formula & symmetry & theory & result \\
\hline
orthorhombic La2Pt8Ge & Amm2, No. 38 & DFT (r2SCAN) & occupation n_5d per La atom 2.0; centre of gravity of the occupied La 5d states with respect to the Fermi energy -3.31 eV; occupation n_4f per La atom 0.2; centre of gravity of the occupied La 4f states with respect to the Fermi energy -2.28 eV; occupation n_5d per Pt atom 9.0; centre of gravity of the occupied Pt 5d states with respect to the Fermi energy -3.35 eV \\
tetragonal Mg4RhPt3 & P4/mmm, No. 123 & DFT (r2SCAN) & occupation n_4d per Rh atom 8.9; centre of gravity of the occupied Rh 4d states with respect to the Fermi energy -1.84 eV; occupation n_5d per Pt atom 9.4; centre of gravity of the occupied Pt 5d states with respect to the Fermi energy -3.34 eV \\
rhombohedral Mn2CrVSe6 & R3, No. 146 & DFT (r2SCAN) & occupation n_4p per Se atom 4.7; centre of gravity of the occupied Se 4p states with respect to the Fermi energy -3.18 eV \\
TiTa8Nb2 & C2/m & DFT (r2SCAN) & occupation n_3d per Ti atom 2.8; centre of gravity of the occupied Ti 3d states with respect to the Fermi energy -1.19 eV; occupation n_5d per Ta atom 4.0; centre of gravity of the occupied Ta 5d states with respect to the Fermi energy -1.69 eV; occupation n_4d per Nb atom 4.3; centre of gravity of the occupied Nb 4d states with respect to the Fermi energy -1.71 eV \\
triclinic Rb2U3O8(IO3)4 & P-1, No. 2 & DFT (r2SCAN) & occupation n_4p per Rb atom 6.0; occupied Rb 4p band center relative to the valence band maximum -8.28 eV; occupation n_6d per U atom 1.7; occupied U 6d band center relative to the valence band maximum -3.29 eV; occupation n_5f per U atom 2.6; occupied U 5f band center relative to the valence band maximum -1.81 eV \\
trigonal Sc3CSbN & P-3m1, No. 164 & DFT (r2SCAN) & occupation n_5p per Sb atom 3.6; centre of gravity of the occupied Sb 5p states with respect to the Fermi energy -3.36 eV; occupation n_2p per N atom 4.3; centre of gravity of the occupied N 2p states with respect to the Fermi energy -4.25 eV \\
C6H4AgNO2 & P21/c & r²SCAN+rVV10 & occupation n_4d per Ag atom 9.8; occupied Ag 4d band center relative to the valence band maximum -2.14 eV; occupation n_2p per C atom 2.5; occupied C 2p band center relative to the valence band maximum -5.50 eV; occupation n_2p per O atom 4.7; occupied O 2p band center relative to the valence band maximum -3.53 eV \\
triclinic C16H15FN4O & P-1, No. 2 & r²SCAN+rVV10 & occupation n_2p per N atom 3.6; occupied N 2p band center relative to the valence band maximum -4.95 eV; occupation n_2p per F atom 5.2; occupied F 2p band center relative to the valence band maximum -6.51 eV \\
orthorhombic Nb6CrRu5 & Cmmm, No. 65 & DFT (r2SCAN) & occupation n_4d per Nb atom 4.1; centre of gravity of the occupied Nb 4d states with respect to the Fermi energy -3.33 eV; occupation n_3d per Cr atom 5.2; centre of gravity of the occupied Cr 3d states with respect to the Fermi energy -2.07 eV; occupation n_4d per Ru atom 7.2; centre of gravity of the occupied Ru 4d states with respect to the Fermi energy -3.54 eV \\
monoclinic AcIrF7 & P21, No. 4 & DFT (r2SCAN) & occupation n_6d per Ac atom 0.8; occupied Ac 6d band center relative to the valence band maximum -4.66 eV; occupation n_5f per Ac atom 0.4; occupied Ac 5f band center relative to the valence band maximum -4.10 eV; occupation n_5d per Ir atom 6.4; occupied Ir 5d band center relative to the valence band maximum -3.18 eV \\
orthorhombic Nd2Te5 & Cmcm, No. 63 & r²SCAN+rVV10 & occupation n_5d per Nd atom 2.1; occupation n_5s per Te atom 1.8; centre of gravity of the occupied Te 5s states with respect to the Fermi energy -11.25 eV; occupation n_5p per Te atom 4.3; centre of gravity of the occupied Te 5p states with respect to the Fermi energy -2.88 eV \\
triclinic C17H14ClCuN5O2 & P-1, No. 2 & r²SCAN+rVV10 & occupation n_3d per Cu atom 9.3; occupied Cu 3d band center relative to the valence band maximum -2.76 eV; occupation n_2p per C atom 2.6; occupied C 2p band center relative to the valence band maximum -5.54 eV; occupation n_2p per O atom 4.6; occupied O 2p band center relative to the valence band maximum -3.53 eV \\
Y8Zn2In & C2/m & DFT (r2SCAN) & occupation n_4d per Y atom 2.2; centre of gravity of the occupied Y 4d states with respect to the Fermi energy -1.17 eV; occupation n_3d per Zn atom 9.9; centre of gravity of the occupied Zn 3d states with respect to the Fermi energy -7.12 eV; occupation n_5s per In atom 1.2; centre of gravity of the occupied In 5s states with respect to the Fermi energy -5.61 eV \\
RbCdPO4 & P21/m & DFT (r2SCAN) & occupation n_4p per Rb atom 6.0; occupied Rb 4p band center relative to the valence band maximum -8.76 eV; occupation n_4d per Cd atom 10; occupied Cd 4d band center relative to the valence band maximum -6.30 eV; occupation n_3p per P atom 1.1; occupied P 3p band center relative to the valence band maximum -4.55 eV \\
Y4NiAg3 & P4/mmm & DFT (r2SCAN) & occupation n_4d per Y atom 2.2; centre of gravity of the occupied Y 4d states with respect to the Fermi energy -1.89 eV; occupation n_3d per Ni atom 8.9; centre of gravity of the occupied Ni 3d states with respect to the Fermi energy -1.69 eV; occupation n_4d per Ag atom 9.7; centre of gravity of the occupied Ag 4d states with respect to the Fermi energy -5.26 eV \\
orthorhombic Pt5Al2Si & Pbam, No. 55 & DFT (r2SCAN) & occupation n_5d per Pt atom 9.0; centre of gravity of the occupied Pt 5d states with respect to the Fermi energy -4.27 eV; occupation n_3p per Al atom 2.2; centre of gravity of the occupied Al 3p states with respect to the Fermi energy -5.22 eV; occupation n_3p per Si atom 2.7; centre of gravity of the occupied Si 3p states with respect to the Fermi energy -5.89 eV \\
monoclinic Cs2ThBr4F2 & C2/m, No. 12 & r²SCAN+rVV10 & occupation n_4p per Br atom 5.5; occupied Br 4p band center relative to the valence band maximum -0.97 eV; occupation n_2p per F atom 5.4; occupied F 2p band center relative to the valence band maximum -3.47 eV \\
tetragonal Dy2Cu2In & P4/mbm, No. 127 & DFT (r2SCAN) & occupation n_5p per In atom 2.5; centre of gravity of the occupied In 5p states with respect to the Fermi energy -2.14 eV \\
triclinic C13H15Fe2O6PS2 & P-1, No. 2 & r²SCAN+rVV10 & occupation n_3d per Fe atom 6.9; occupied Fe 3d band center relative to the valence band maximum -1.69 eV; occupation n_1s per H atom 0.6; occupied H 1s band center relative to the valence band maximum -5.23 eV; occupation n_2p per C atom 2.7; occupied C 2p band center relative to the valence band maximum -5.33 eV \\
monoclinic VAu & C2/m, No. 12 & DFT (r2SCAN) & occupation n_3d per V atom 3.9; centre of gravity of the occupied V 3d states with respect to the Fermi energy -1.82 eV; occupation n_5d per Au atom 9.7; centre of gravity of the occupied Au 5d states with respect to the Fermi energy -5.05 eV \\
triclinic RaCdAs2O7 & P-1, No. 2 & DFT (r2SCAN) & occupation n_4d per Cd atom 9.9; occupied Cd 4d band center relative to the valence band maximum -5.85 eV; occupation n_4s per As atom 0.5; occupied As 4s band center relative to the valence band maximum -8.27 eV; occupation n_4p per As atom 1.2; occupied As 4p band center relative to the valence band maximum -4.40 eV \\
monoclinic La6PtSe3S2 & C2/m, No. 12 & r²SCAN+rVV10 & occupation n_4p per Se atom 4.5; centre of gravity of the occupied Se 4p states with respect to the Fermi energy -4.22 eV; occupation n_3p per S atom 4.5; centre of gravity of the occupied S 3p states with respect to the Fermi energy -4.62 eV \\
triclinic C18H13AuFP & P-1, No. 2 & r²SCAN+rVV10 & occupation n_5d per Au atom 9.6; occupied Au 5d band center relative to the valence band maximum -2.47 eV; occupation n_2p per C atom 2.9; occupied C 2p band center relative to the valence band maximum -4.74 eV; occupation n_3p per P atom 2.7; occupied P 3p band center relative to the valence band maximum -4.43 eV \\
TiFeRuSn & F-43m & DFT (r2SCAN) & occupation n_5s per Sn atom 1.3; occupied Sn 5s band center relative to the valence band maximum -9.18 eV; occupation n_5p per Sn atom 2.9; occupied Sn 5p band center relative to the valence band maximum -4.42 eV \\
monoclinic LiNp2F8 & C2/m, No. 12 & r²SCAN+U & occupation n_6d per Np atom 1.0; occupied Np 6d band center relative to the valence band maximum -6.41 eV; occupation n_5f per Np atom 3.8; occupied Np 5f band center relative to the valence band maximum -1.37 eV; occupation n_2p per F atom 5.5; occupied F 2p band center relative to the valence band maximum -5.51 eV \\
huntite-type erbium iron borate & R32, No. 155 & r²SCAN+U & occupation n_2p per O atom 5.0; occupied O 2p band center relative to the valence band maximum -3.19 eV \\
tetragonal TiVIr2 & P4/mmm, No. 123 & DFT (r2SCAN) & occupation n_3d per Ti atom 2.8; centre of gravity of the occupied Ti 3d states with respect to the Fermi energy -2.63 eV; occupation n_3d per V atom 3.8; centre of gravity of the occupied V 3d states with respect to the Fermi energy -2.17 eV; occupation n_5d per Ir atom 8.0; centre of gravity of the occupied Ir 5d states with respect to the Fermi energy -3.40 eV \\
monoclinic CsInPu2Cl8 & P2/m, No. 10 & r²SCAN+U & occupation n_5f per Pu atom 5.2; occupied Pu 5f band center relative to the valence band maximum -0.49 eV; occupation n_3p per Cl atom 5.4; occupied Cl 3p band center relative to the valence band maximum -2.53 eV \\
Zr3Ta2Ga3 & P63/mcm & DFT (r2SCAN) & occupation n_4p per Ga atom 2.5; centre of gravity of the occupied Ga 4p states with respect to the Fermi energy -2.15 eV \\
monoclinic LaPdSi3 & P2/m, No. 10 & DFT (r2SCAN) & occupation n_3p per Si atom 2.8; centre of gravity of the occupied Si 3p states with respect to the Fermi energy -3.34 eV \\
tetragonal CaFeRuGe2 & I-4m2, No. 119 & DFT (r2SCAN) & occupation n_3d per Fe atom 6.7; centre of gravity of the occupied Fe 3d states with respect to the Fermi energy -2.98 eV; occupation n_4d per Ru atom 7.6; centre of gravity of the occupied Ru 4d states with respect to the Fermi energy -2.57 eV; occupation n_4s per Ge atom 1.5; centre of gravity of the occupied Ge 4s states with respect to the Fermi energy -9.29 eV \\
monoclinic Ba2RuOF6 & Cc, No. 9 & DFT (r2SCAN) & occupation n_2p per F atom 5.7; occupied F 2p band center relative to the valence band maximum -4.23 eV \\